Simulation summary

formula	space group	system	theory	remark	result
Ag2GeSeTe2	No. 36	-	hybrid DFT (HSE06)	-	average volume per atom 29.5 Å³/atom
Zn3PdBa4	No. 25	neutral palladium vacancy (V_Pd), 32-atom cell, from the pure elements	DFT (PBEsol)	-	formation energy E_f 1.46 eV
Pd2Ge	No. 157	substitutional manganese impurity at the germanium site (Mn_Ge) (site 1 of 2), 1 in 9	r2SCAN+rVV10	-	substitution energy 1.23 eV
Mo2ZrHfO10	No. 2	-	CHGNet 0.3.0+D3(BJ) (machine-learned potential)	doubtful: the cell and its end members may not have kept one structure	alloy formation enthalpy from the C2/c parent compounds ZrMoO5 and HfMoO5 -0.343 meV atom⁻¹